{"formula": "InPdNb2Hf2", "sg": "Pm, no. 6", "xc": "DFT-PBEsol", "calculated bandgap energy [eV]": 0.00}
{"formula": "AuSrSi", "sg": "I-4m2, no. 119", "xc": "PET-MAD-S 1.6 (machine-learned potential)", "shear modulus (VRH average) [GPa]": 29.29, "isotropic Young's modulus in the Voigt–Reuss–Hill (VRH) scheme [GPa]": 75.82, "single-crystal elastic constant C11 [GPa]": 99.92, "single-crystal elastic constant C12 [GPa]": 25.32, "single-crystal elastic constant C13 [GPa]": 49.68, "single-crystal elastic constant C33 [GPa]": 113.3}
{"formula": "high-temperature Ru2Ge3", "case": "(001)-plane biaxial strain: -1.5%", "xc": "TASK", "calculated bandgap energy [eV]": 0.53, "experimental value": "unstrained Ru2Ge3 (tetragonal (high-temperature), P-4c2): band gap 0.34 eV (high-temperature phase, from resistivity, resistivity vs temperature)"}
{"formula": "ZnLiKO2", "sg": "P3m1, no. 156", "xc": "PBEsol+D3", "mean atomic volume [Å³ per atom]": 12.2}
{"formula": "Al2InGa2As5", "sg": "Cm", "xc": "DFT-PBEsol", "harmonic average of the effective mass of holes over crystal directions [m₀]": 0.130, "shear modulus (VRH average) [GPa]": 37.63, "isotropic Young's modulus in the Voigt–Reuss–Hill (VRH) scheme [GPa]": 95.14, "highest zone-center phonon frequency of the computed cell [cm⁻¹]": 355.0, "excess enthalpy over a mechanical mixture of Imm2 Al3Ga2As5 and Imm2 In3Ga2As5 [meV atom⁻¹]": 3.475, "ν_VRH": 0.264}
{"formula": "CaNiAuSi2", "sg": "I-4m2", "xc": "DFT-HSE06", "calculated bandgap energy [eV]": 0.00}
{"formula": "Mg2YNbO6", "sg": "R3", "case": "on the lattice of Mg2ScNbO6", "xc": "r2SCAN50", "calculated bandgap energy [eV]": 8.87}
{"formula": "SnLa2CaO6", "sg": "R3, no. 146", "xc": "DFT-r2SCAN", "lowest zone-centre optic mode frequency (negative when imaginary) [cm⁻¹]": 80.53, "mean electronic dielectric constant ε∞": 4.139, "long-wavelength refractive index n∞ averaged over polarisation directions": 2.034, "Δn (ne − no)": -0.077}
{"formula": "Pb2CaBr2Cl4", "sg": "Cm, no. 8", "xc": "DFT-r2SCAN", "remark": "doubtful: it includes the strain energy of another functional's geometry", "excess enthalpy over a mechanical mixture of C2/m CaPb2Br6 and C2/m CaPb2Cl6 [meV atom⁻¹]": -0.131}
{"formula": "Sn3AlLu2O6", "sg": "C2/m, no. 12", "xc": "DFT-PBEsol", "mean atomic volume [Å³ per atom]": 14.9}
{"formula": "Au4Pd2Ba", "sg": "I4/mmm, no. 139", "xc": "PET-MAD-S 1.6 (machine-learned potential)", "lowest zone-centre optic mode frequency (negative when imaginary) [cm⁻¹]": 43.37}
{"formula": "Rb2KP", "sg": "Fm-3m, no. 225", "xc": "DFT-PBEsol", "CBM effective mass [m₀]": 0.14}